DFT results

With r2SCAN, we obtain for Co on the Si site in zincblende Si₀.₅Ge₀.₅ [F-43m, no. 216] (ordered alloy, lowest-energy configuration for each charge state) (remark: not checked against measurements) a transition level above valence band (-1/-2) of 0.58 eV, a pressure coefficient of the transition level's height above the valence band (-1/-2) of 14 meV/GPa and a pressure coefficient of the transition level's depth below the conduction band (-1/-2) of -31 meV/GPa.
Calculations on the reaction O-[C3H9Si]* + MoCl5 → O-MoCl4* + [C3H9Si]Cl at a full inhibitor layer of (dimethylamino)trimethylsilane (bound by SiMe3(NMe2) + H* → SiC3H9* + C2H7N; 2.7 per nm²) on non-crystalline Al₂O₃ with 7.2 surface OH groups per square nanometer (1.11 nm² of surface per supercell) with rev-vdW-DF2//r2SCAN+rVV10 (remark: not checked against measurements; one patch of a glass that a learned potential made; the slab has a lower form) yield a transition-state energy (relative to the separated reactants) of 0.84 eV, an activation barrier (from the adsorbed state) of 1.42 eV, a reaction energy (from the separated reactants to the adsorbed products) of -0.91 eV and a reaction energy (from the separated reactants to the separated products) of -0.54 eV.
With r2SCAN+rVV10, we obtain for tricarbonyl(2,3-dimethylbutadiene)ruthenium adsorbed on a full inhibitor layer of bis(dimethylamino)dimethylsilane (bound by SiMe2(NMe2)2 + H* → SiC4H12N* + C2H7N; 2.1 per nm²) on non-crystalline SiO₂ with 4.1 surface OH groups per square nanometer (1.45 nm² of surface per supercell) (remark: not checked against measurements; one patch of a glass that a learned potential made; the slab has a lower form) a molecular adsorption energy (negative if bound) of -0.74 eV.
With r2SCAN+rVV10//rev-vdW-DF2, we obtain for the reaction cyclo[C(C(C)(CH2))CCC(CH2)CHCH]* → cyclo[C(CC)CCC(CH2)CHCH]* + CH2* on Ru(10-15) (remark: not checked against measurements) a reaction energy (each species adsorbed separately) of 0.23 eV.
With harmonic transition-state theory on RPBE//rev-vdW-DF2, we obtain for the reaction AlHI2* → AlHI* + I* on Mo(110) (remark: an adsorbate has partly split) a log10 of the backward rate constant in s⁻¹ (300 °C, per site at unit coverages) of 9.8.
Calculations on CHCCCHCHC adsorbed on Rh(211) with RPBE//rev-vdW-DF2 (remark: the same calculation in rev-vdW-DF2 missed its lab check) yield a formation energy (against CH4(g) and H2(g)) of 8.04 eV.
With ωB97M-V with measured sublimation enthalpies and rev-vdW-DF2's formation energy of the solid, we obtain for Ni(PF₃)₄(g) + SiH₄(g) → NiSi(s) + 4 PF₃(g) + 2 H₂(g) (remark: this method missed its lab check) a reaction enthalpy at 298 K of -0.16 eV.
With r2SCAN, we obtain for an added Rh atom in a-SiO₂ (energetically preferred site of each cell, arithmetic mean over cells) (remark: not checked against measurements; a learned potential made the glass; inside a band) a transition level above valence band (+3/+2) of -1.09 eV.
Calculations on one helium atom on free-standing single-layer hexagonal BN containing a single boron vacancy (at the vdW adsorption minimum) with r2SCAN+rVV10 yield a distance from the sheet's mid-plane of 2.90 Å, a lateral distance from the defect's centre of 1.25 Å, a Bader charge of He of 0.00 e, a shortest distance from the guest He to the sheet's B of 3.28 Å, a shortest distance from the guest He to the sheet's N of 3.32 Å and a largest displacement of an atom of the sheet of 0.01 Å.
Calculations on a pair made of Al at a substitutional site and O at an interstitial site in diamond cubic Si (charge 0, spin 1/2, about Cs symmetry, nucleus: Si with 4 Si at 2.35 to 2.36 Å, 5.74 Å from the atom with the most spin) with HSE06 (remark: this charge is never the stable one; probably depends on the cell's size; sensitive to the k-mesh; the isotropic part lacks core polarization) yield a principal ²⁹Si hyperfine value (smallest in size) of -6.57 MHz, a principal ²⁹Si hyperfine value (middle in size) of -7.26 MHz and a principal ²⁹Si hyperfine value (largest in size) of -14.3 MHz.
Calculations on Cl atom loss from gaseous NbOCl to form NbO with PBE0-D3(BJ)//ωB97X-D3(BJ) (remark: not checked against measurements) yield a bond dissociation energy at 0 K of 4.41 eV.
With scalar-relativistic r2SCAN, we obtain for an isolated Te⁰–Hg⁰ atom pair (lowest-energy state found, separate α and β spatial orbitals) a net number of unpaired spins (1 Å apart) of 0.00, a net number of unpaired spins (1.1 Å apart) of 0.00, a net number of unpaired spins (1.2 Å apart) of 0.00, a net number of unpaired spins (1.3 Å apart) of 0.00, a net number of unpaired spins (1.4 Å apart) of 0.00 and a net number of unpaired spins (1.5 Å apart) of 0.00.
Calculations on a free-standing (010) film of 6 cation layers cut from monoclinic (P21/c) ZrO2 (with 1 × (O replaced by NH) on each face per 27 Å² cell) with one-shot HSE06 on r2SCAN+rVV10 orbitals and geometries (remark: not checked against measurements; sensitive to the arrangement of H) yield a change in ionisation energy from the bare film (from the bulk band edge, mean of both faces) of -1.08 eV.
Calculations on the gas-phase dissociation RhCp(C2H4)(CO)⁻ → Rh(C2H4)(CO)⁻ + Cp with ωB97M-V//ωB97X-D3(BJ) (remark: not checked against measurements) yield a dissociation energy at 0 K of 2.27 eV.
With optB88-vdW//rev-vdW-DF2, we obtain for SiH₃F adsorbed on C49 TiSi₂(021) with Si termination (a < c < b setting) (remark: the same calculation in rev-vdW-DF2 missed its lab check) an adsorption energy (negative if bound) of -0.36 eV and a formation energy (against HF(g), SiH4(g) and H2(g)) of -1.52 eV.
With HSE06 (partly with r2SCAN force constants) + T-matrix and Boltzmann transport, we obtain for interstitial O in wurtzite AlN [P63mc] (neutral, 1e20 defects/cm³) (remark: the same calculation in r2SCAN missed its lab check) a mean phonon-defect scattering rate (2 THz) of 0.49 ns⁻¹, a mean phonon-defect scattering rate (3 THz) of 3.0 ns⁻¹, a mean phonon-defect scattering rate (4 THz) of 16 ns⁻¹, a mean phonon-defect scattering rate (6 THz) of 120 ns⁻¹, a mean phonon-defect scattering rate (8 THz) of 93 ns⁻¹ and a mean phonon-defect scattering rate (12 THz) of 53 ns⁻¹.